Computed values

With RS-DDH, we obtain for CaO₄Sr₃ (Pm-3m, no. 221) (uniaxially strained by -1% along [001]) a calculated E_g of 5.57 eV.